Calculated properties

We ran r2SCAN+rVV10 on NaC6H3O5N2·H2O in #5 (remark: no self-trapped carrier was found) and found that its hole self-trapping energy is 0.00 eV.

When Ga2Hg5Se8 in #119 is calculated with HSE06, the calculated band gap is 0.89 eV.